[GW (G0W0@r²SCAN)] brownmillerite Sr2In2O5 in Ima2, start: r²SCAN: calculated E_g = 2.9 eV
[HSE06] La7Cu16CoO32 in P1: crystallographic density D_x = 6.47 g/cc, E_hull (compound itself excluded from the hull) = 53 meV atom⁻¹